{"compound": "IrPd", "space_group": "P4/mmm", "method": "MACE-MPA-0 (machine-learned potential)", "mixing energy relative to Pd and Ir in the Fm-3m structure [meV per atom]": 195.7}